Simulation summary

Task: estimate the r²SCAN result for Ga2AgPd2Y (#164).
Answer: interband imaginary permittivity ε″ at 3 eV 5.6 and interband imaginary permittivity ε″ at 5 eV 6.3

Task: estimate the r²SCAN+U+rVV10 result for Ge2VBr6 (C2/m).
Answer: nearest-neighbour bond length d(V–Br) 2.65 Å and nearest-neighbour bond length d(Ge–Br) 2.74 Å

Q: What does r²SCAN give for Ti5Mn3 (P4/mmm)?
A: The average Bader volume of Ti is 12.0 Å³ and the average Bader volume of Mn is 18.4 Å³.

Q: What does r²SCAN give for ZrNb5Mo6 (Immm)?
A: The DOS at EF is 0.67 per eV per atom.

Q: What does r²SCAN give for AuV3C2 (#194)?
A: The Vzz at the C nucleus is 0.44 ×10²¹ V/m² and the asymmetry parameter η of the C EFG tensor is 0.00.

Task: estimate the r²SCAN+rVV10 result for KAg3VSe4 (P-43m).
Answer: average Bader volume of K 23.8 Å³, average Bader volume of Ag 25.2 Å³, average Bader volume of V 11.1 Å³ and average Bader volume of Se 35.5 Å³

Q: What does r²SCAN give for Sc2NiRu5B2 (P4/mbm)?
A: The nearest-neighbour bond length d(Ru–B) is 2.18 Å, the nearest-neighbour bond length d(Ni–Ru) is 2.54 Å and the nearest-neighbour bond length d(Sc–B) is 2.60 Å.

Q: What does r²SCAN give for Cu3Sr2As4 (#115)?
A: The volume is 20.2 Å^3/atom.

Task: estimate the HSE06 result for SrV2O10As2 (#19).
Answer: computed Eg 2.94 eV

Q: What does r²SCAN+rVV10 give for GaK2RbI4 (#10)?
A: The volume is 42.5 Å^3/atom.

Task: estimate the r²SCAN result for FeRhSb4 (P-1).
Answer: average Bader volume of Fe 13.5 Å³, average Bader volume of Rh 18.6 Å³ and average Bader volume of Sb 24.5 Å³

Task: estimate the r²SCAN result for La2Pt8Sb (Amm2).
Answer: Drude plasma energy ħΩ_p 3.31 eV, Fermi velocity vF (rms) 4.16 ×10⁵ m/s, ρλ 20.2 ×10⁻¹⁶ Ω m², smallest principal plasma frequency 2.61 eV, ωp,max 3.92 eV and ρλ along the most favorable axis 14.8 ×10⁻¹⁶ Ω m²

Task: estimate the r²SCAN+rVV10 result for Pt2Sr3Sb4 (#12).
Answer: interband imaginary permittivity ε″ at 3 eV 14 and interband imaginary permittivity ε″ at 5 eV 6.8

Task: estimate the r²SCAN+rVV10 result for AgTeS2O8 (#12).
Answer: average Bader volume of Ag 18.8 Å³, average Bader volume of Te 20.3 Å³, average Bader volume of S 3.8 Å³ and average Bader volume of O 14.7 Å³

Task: estimate the r²SCAN+rVV10 result for Cu(IO3)2·2H2O (#14).
Answer: bulk modulus B 35 GPa

Task: estimate the r²SCAN result for Cu2Sc2Ge3 (#63).
Answer: interband imaginary permittivity ε″ at 3 eV 18 and interband imaginary permittivity ε″ at 5 eV 9.4

Task: estimate the r²SCAN result for InPt4Sc3 (#51).
Answer: width of the hyperbolic frequency range 0.00 eV and interband ε2 averaged over 800–2500 nm 34

Task: estimate the r²SCAN+rVV10 result for BiAu (#194).
Answer: CIELAB lightness 79, a* (CIELAB colour) 8, b* value 2 and CIELAB chroma C* 8

Task: estimate the r²SCAN+rVV10 result for SnIn4Br6 (#128).
Answer: n(In 5s) per atom summed over filled states 1.9, occupied In 5s band center relative to the valence band maximum -2.85 eV, n(In 5p) per atom summed over filled states 0.9, n(Sn 5s) per atom summed over filled states 1.9, occupied Sn 5s band center relative to the valence band maximum -5.05 eV and n(Sn 5p) per atom summed over filled states 1.5

Task: estimate the r²SCAN with spin–orbit coupling result for C24H26N4O14 (#2).
Answer: spin splitting of the valence band 0.00 meV, α (VB spin splitting) 0.00 eV Å, conduction band spin-splitting energy 0.00 meV and conduction band spin splitting parameter αc 0.00 eV Å

Q: What does r²SCAN give for Bi2O7Se (#1)?
A: The magnetization is 0.040 T.

Task: estimate the r²SCAN result for YAg3F6 (R-3c).
Answer: effective mass of electrons in the (001) plane 0.64 m₀ and me* along c 0.90 m₀

Task: estimate the r²SCAN result for AcPuZrO6 (P-31c).
Answer: volume 16.1 Å^3/atom

Q: What does r²SCAN give for Pd6ZrSr (#123)?
A: The position of the reflectivity dip is 400 nm and the reflectivity at the dip is 46 %.